Calculated properties

We ran RPBE on a Si dangling bond (backed by two Si and one Ge, a model of the Pb1 centre) near the interface of SiO₂ layer on Si₀.₇₅Ge₀.₂₅(001) strained to match silicon in-plane (1.0 Å into the Si0.75Ge0.25 from interface 1, total charge 0, reaction: Si-H + H2O → Si-OH + H2) (remark: one path at one site in one model; not checked against measurements) and found that its energy of the initial state relative to the neutral passivated site alone and H2O in the gas is 0.49 eV and its energy of the transition state relative to the neutral passivated site alone and H2O in the gas is 2.46 eV. When silicon dangling bond with two Si neighbors and one O neighbor, near the interface between Si(001) and SiO₂ (1.2 Å into the Si from interface 1, total charge 0, reaction: Si-H + H2O → Si-OH + H2) is calculated with r²SCAN (remark: one path at one site in one model; not checked against measurements), the energy of the initial state relative to the neutral passivated site alone and H2O in the gas is -0.45 eV and the energy of the transition state relative to the neutral passivated site alone and H2O in the gas is 0.86 eV. We ran HISS on a near-interface Si dangling-bond defect backed by one N and two C at nitrided SiO₂ on 4H-SiC(112̄0) (0.6 Å into the 4H-SiC from interface 1, total charge 0, reaction: Si-F + H2O → Si-OH + HF) (remark: one path at one site in one model; an end point may not be fully relaxed; the path dips below its start; the reactants have a lower arrangement; not checked against measurements) and found that its energy of the initial state relative to the neutral passivated site alone and H2O in the gas is 0.50 eV. When germanium dangling bond with two Ge neighbors and one O neighbor, near the interface between Ge(001) and GeO₂ (0.9 Å into the Ge from interface 1, total charge 0, reaction: Ge-H + H2O → Ge-OH + H2) is calculated with r2SCAN+rVV10 (remark: one path at one site in one model; an end point may not be fully relaxed; the path dips below its start; not checked against measurements), the energy of the initial state relative to the neutral passivated site alone and H2O in the gas is 0.05 eV.